rock-salt lead selenide, under biaxial strain of -2% in the (001) plane
functional: PET-MAD-S 1.6 (machine-learned potential)
E_strain: 9.667 meV atom⁻¹
average in-plane stress (tensile positive): -2.792 GPa

TiW4Ru5 in No. 123
functional: r2SCAN meta-GGA
N(E) within ~0.2 eV of EF: 0.796 states/eV per atom

B2 TiOs in No. 221
functional: DFT (PBE)
remark: doubtful
average band velocity magnitude at EF: 6.421 10⁵ m/s

Ni2HfO4 in No. 4
functional: PBE+U
volume per atom: 11.8 Å3/atom

ScBa2TaO6 in No. 38
functional: DFT (PBEsol)
volume per atom: 13.8 Å3/atom

Cr2I2ClBr3, sheet, +0.5% biaxial strain in its plane
functional: r2SCAN meta-GGA
⟨dNN⟩: 2.517 angstrom
out-of-plane distance between the outermost atoms: 3.109 angstrom
shortest center-to-vertex distance in the Cl coordination polyhedron: 2.378 angstrom
longest Cl bond length in the first coordination shell: 2.378 angstrom

RbKHgO2 in No. 107, +1.2% [001] uniaxial strain
functional: PBE0@PBE
calculated Eg: 4.25 eV

CaF2-type cobalt disilicide, under biaxial strain of -1% in the (111) plane
functional: rSCAN
N(E) within ~0.2 eV of EF: 0.316 states/eV per atom
average band velocity magnitude at EF: 8.023 10⁵ m/s